crystal	system	theory	remark	calculated band gap [eV]
rutile TiO$_2$ with 2 Sc_Ti and 1 V_O per 8-f.u. cell	most stable structure found, monoclinic Cm, (110) film epitaxially constrained to SnO$_2$	LDA	not checked against measurements; for one orientation of the dopants	2.15